Simulation summary

When the reaction Al(CH3)2ClF* → Al(CH3)ClF* + CH3* on Al/Rh-terminated RhAl(110) is calculated with optB88-vdW//rev-vdW-DF2 (remark: this method puts whole depositions too far uphill), the reaction energy for separately adsorbed reactants and products is -0.31 eV.

When the reaction between HCl and Y(OH)₂(OYF₂(H₂O))(H₂O) in water yielding YF₂Cl(H₂O) and Y(OH)₃(H₂O) (un-ionized molecules at 1 M in pure water, without explicit solvation) is calculated with LC-ωPBE-D3(BJ)/SMD//B3LYP-D4 (remark: checked against only a few measurements), the G(products) − G(reactants) at 25 °C is -31.6 kJ/mol.

When the reaction MoO2Cl2 → MoO2Cl2* (between the inhibitors) at a full inhibitor layer of butyltrihydroxysilane (bound by Si(nBu)(OH)3 → SiC4H11O3* + ½ H2; 5.6 per nm²), less one molecule per cell, on bare TiN(100) slab (A = 1.78 nm², P = 10 Pa) is calculated with transition-state theory on rev-vdW-DF2//r²SCAN+rVV10 (remark: not checked against measurements; from a constrained structure, not a true saddle; the top may be a constrained point on the way into the layer; with estimated vibrations), the log10 of the forward rate constant from the adsorbed state (s⁻¹) at 400 °C is 8.8.

We ran CCSD(T)//ωB97X-D3(BJ) on dissociative electron attachment to gas-phase GaCl(PH₃) producing GaCl⁻ and PH₃ (remark: not checked against measurements) and found that its 0 K thermochemical threshold energy is -0.08 eV.

When niobium on a lattice site (NbSi) in diamond cubic Si [Fd3̄m] (charge -1, spin 1, about Td symmetry, nucleus: Nb with 4 Si at 2.50 Å, part of the defect and with the most spin) is calculated with r²SCAN on HSE06 geometries, the Voronoi spin population of the atom is 1.323 electrons.

When the gas-phase reaction AsF3 + H2O → AsF2(OH) + HF is calculated with ωB97M-V//PBE0-D3(BJ) (remark: not checked against measurements), the ΔH_rxn at 298 K is 18.0 kJ/mol, the reaction free energy at 298 K and 1 bar is 18 kJ/mol, the reaction free energy at 500 K and 1 bar is 17 kJ/mol and the reaction free energy at 700 K and 1 bar is 16 kJ/mol.

When polar orthorhombic (Pca21) ZrO2 with Be on 3.12% of the cation sites and compensating vacancies on 1.56% of the O sites (stress-free, one quasi-random Zr31BeO63 cell, single domain, axis 1 the long one and 3 along the polarization as counted from fluorite) is calculated with hybrid DFT (HSE06) (remark: not checked against measurements), the C44 is 80 GPa, the C55 is 55 GPa and the C66 is 107 GPa.

When B2H6 adsorbed on amorphous Si₃N₄ surface with 4.3 NH₂ nm⁻² and 4.3 NH nm⁻² (in-plane cell area 1.16 nm²) is calculated with rev-vdW-DF2//r²SCAN+rVV10 (remark: not checked against measurements; one patch of a glass that a learned potential made; the slab has a lower form), the adsorption energy of the intact molecule, negative when bound is -0.37 eV.

When SiCl₂I₂* → SiCl₂I* + I* on C49 TiSi₂(021) (Si-terminated, a < c < b setting) is calculated with harmonic transition-state theory on optB88-vdW//rev-vdW-DF2 (remark: the same calculation in rev-vdW-DF2 missed its lab check on barriers; the surface itself rearranges; a bond is so stretched that an adsorbate may be little more than its pieces), the log10 of the reverse reaction rate per site in s⁻¹ at unit coverages and 300 °C is 0.9.

We ran r²SCAN+rVV10 on rescaled r²SCAN geometries on the fluorine interstitial (Fᵢ) in Al₃Sc [Pm3̄m] (alternative low-energy site, F coordinated by 2 Al, 1.48 Å from the nearest ideal Al position) (remark: not checked against measurements) and found that its E − E_ref (no ZPE, ref. = most stable site in r2SCAN, with F adjacent to 3 Al + 1 Sc) is 0.10 eV.

When tetragonal P42/nmc ZrO₂ with Gd substituting 3.12% of the cation sites and F substituting 1.56% of the anion sites (cell and ions relaxed to zero stress, single Zr₃₁GdO₆₃F SQS cell) is calculated with r²SCAN+rVV10 (remark: not checked against measurements), the K_VRH is 190 GPa and the polycrystalline shear modulus in the Hill approximation is 75 GPa.

When substitutional Pt at the Ni site 4.3 Å below the Al-terminated NiAl(100) surface is calculated with r²SCAN+rVV10 on rescaled rev-vdW-DF2 geometries (remark: the same calculation in rev-vdW-DF2 missed its lab check on pure metals; the clean slab may be magnetic), the formation energy of substitutional Pt on the Ni site, referenced to solid Pt and ferromagnetic solid Ni is -0.57 eV.

We ran r²SCAN+rVV10 on a free-standing (111) film of 5 cation layers cut from polar orthorhombic (Pca21) Hf0.5Zr0.5O2 (polar axis c, Hf and Zr in alternate planes, with 1 × (O replaced by 2 F) on each face per 45 Å² cell) (remark: not checked against measurements) and found that its average bond distance in metal layer 1 counting from the positively polarised surface is 2.104 Å, its average bond distance in metal layer 2 counting from the positively polarised surface is 2.132 Å, its average bond distance in metal layer 3 counting from the positively polarised surface is 2.128 Å, its average bond distance in metal layer 4 counting from the positively polarised surface is 2.128 Å and its average bond distance in metal layer 5 counting from the positively polarised surface is 2.103 Å.

We ran DFT (r2SCAN) on an O atom (bonded to 3 In and 1 Zn; 3.77 Å from the defect) at an O vacancy holding two H (charge +2; as one H on metal and a hydroxyl; the missing O was bonded to 2 In and 1 Ga; nearest metals Ga at 1.8 Å, In at 2.2 Å, In at 2.4 Å, Ga at 3.4 Å and Zn at 3.5 Å) in amorphous In-Ga-Zn oxide (In:Ga:Zn = 3:1:2) (remark: not checked against measurements; a learned potential made the glass; without the cell's charged background, about 0.2 eV higher per unit of positive charge; with the core hole its sign may differ) and found that its O 1s XPS binding energy shift (initial-state approximation) referenced to the mean of all O sites in the defect-free film is -0.16 eV and its initial-state ΔBE(O 1s) vs. the same atom without the defect is 0.07 eV.

When the platinum–vacancy pair moving on the iridium sublattice in face-centered cubic Ir (path: the lowest for long-range travel) is calculated with DFT (r2SCAN), the activation barrier for hopping is 2.70 eV.

When the gas-phase dissociative ionization e⁻ + Nb(NtBu)Cl3 → NbCl3⁺ + NtBu + 2 e⁻ is calculated with ωB97M-V//ωB97X-D3(BJ) (remark: not checked against measurements), the 0 K thermochemical threshold energy is 13.56 eV.